First-principles data

| crystal | case | method | remark | result |
|---|---|---|---|---|
| InGaZnO4 quenched into the amorphous state at 270 K ps⁻¹ | In atom (bonded to 5 O at 2.07 to 2.36 Å), quenched sample no. 1, free of defects | r²SCAN | such values missed their lab check, which had only other elements; a learned potential made the glass; the sign means little, as η is near 1 | ¹¹⁵In nuclear quadrupole coupling constant (C_Q) -123 MHz; quadrupole asymmetry parameter η 0.94 |
| iPrOH adsorbed on 4H-SiC(0001), with one H on each top Si atom | not dissociated, surface concentration 1.02E14 cm-2 | RPBE-D3//r2SCAN+rVV10 | not checked against measurements | E_ads (negative for stable adsorption) -0.26 eV |
| gas-phase reaction InH3 + HF → InH2F + H2 | - | ωB97M(2)//PBE0-D3(BJ) | not checked against measurements | reaction enthalpy change, ΔH_rxn (298 K) -66.9 kJ/mol |
| Pca2_1 HfO2 (011) slab in vacuum (8 cation layers) | biaxially strained by -1.5%, positive and negative faces capped with OH⁻ and H⁺ respectively, 1 of each per 36 Å² cell, polar axis [001] | PBEsol on r2SCAN+rVV10 geometries | not checked against measurements; rough, as the bare film leaves this phase | E_ads per charge pair put on the faces of the bare film by taking up H2O (negative if favourable) -0.832 eV |